| Crystal | System | Functional | r(As-C) (center to ligand) [angstrom] | d(As–Si) [angstrom] | Angle C-As-C [degrees] | Angle subtended at As by C and Si [degrees] |
|---|---|---|---|---|---|---|
| gaseous AsMe2(SiMe3)⁺ | doublet, cation of: dimethyl(trimethylsilyl)arsine | ωB97X-D3(BJ) | 1.919 | 2.408 | 107 | 116 |